First-principles data

Crystal	Case	Theory	Remark	Core-level C 1s binding-energy shift (relative to C bonded to 3 H and N in gaseous In(NMe2)3) [eV]
α-cristobalite SiO2(101) with 4.9 single silanols per nm²	C atom (in C6H20InN3; bonded to 3 H and N; 1.5 Å above the adsorbate-free surface's top heavy atom; one of 5 alike) of reacted In(NMe2)3 (turned into C6H20InN3 (with H2 from the slab, on O)), coverage 0.61 per nm²	HSE06 ΔSCF on r²SCAN+rVV10 geometries	not checked against measurements; other products may be lower	1.18